DFT results

[transition-state theory on HSE06-D3(BJ)//r2SCAN+rVV10] clean Si(111)-2×2 with adatoms, reaction SiHCl3(g) → SiCl3* + H* (dissociative adsorption; SiCl3 goes to the Si rest atom and H to the Si adatom) at an adatom and the nearest rest atom (bare Si and bare Si), 1.54 nm² surface cell (remark: r2SCAN+rVV10 missed its lab check on barriers; a barrierless path may exist): log10 of the first-order rate constant in s⁻¹ for barrier crossing from the adsorbed state at 800 °C = 10.3, log10 of the first-order rate constant in s⁻¹ for barrier crossing from the adsorbed state at 1000 °C = 10.5
[transition-state theory on HSE06-D3(BJ)//r2SCAN+rVV10] amorphous SiO2 with 4.1 OH/nm², reaction O-H* + Si(nPr)(OMe)3 → O-Si(nPr)(OMe)2* + MeOH (first ligand exchange), surface cell area 1.45 nm² (remark: r2SCAN+rVV10 missed its lab check on barriers; one patch of a glass that a learned potential made): log₁₀ of the first-order rate constant for reaction from the adsorbed state, in s⁻¹, at 100 °C = -8.1, log₁₀ of the first-order rate constant for reaction from the adsorbed state, in s⁻¹, at 200 °C = -3.7, log₁₀ of the first-order rate constant for reaction from the adsorbed state, in s⁻¹, at 300 °C = -0.8, log₁₀ of the first-order rate constant for reaction from the adsorbed state, in s⁻¹, at 400 °C = 1.2
[transition-state theory on r2SCAN+rVV10] otherwise H-terminated Si(001)-(2×1) with nonrebonded SB steps, reaction Cl* + H* → HCl(g) (recombinative desorption) at two neighbouring atoms of a step's edge (Ge-Cl and Ge-H), surface cell area 4.73 nm² (remark: this method missed its lab check on barriers; a spin crossing wasn't calculated; a state with two lone dangling bonds may have a lower, spin-polarized form; the products lie above the transition state; the saddle may be that of another motion): log10(k/s⁻¹) at 400 °C = -2.7, log10(k/s⁻¹) at 600 °C = 1.2, log10(k/s⁻¹) at 800 °C = 3.6, log10(k/s⁻¹) at 1000 °C = 5.3